Simulation summary

## monoclinic Ti₂WAl₂Ga (#12)
r2SCAN results
average distance from Ti to its 16 nearest neighbors: 3.049 Å